Computed values

When the gas-phase reaction P(iPr)Cl2 → PCl2 + iPr is calculated with ωB97M(2)//PBE0-D3(BJ), the BDE_298 is 287.2 kJ/mol. We ran ωB97M(2)//PBE0-D3(BJ) on the gas-phase reaction Ru(mmp)2 → Ru(mmp) + mmp (mmp: 1-methoxy-2-methyl-2-propoxo) (remark: not checked against measurements) and found that its BDE_298 is 473.3 kJ/mol.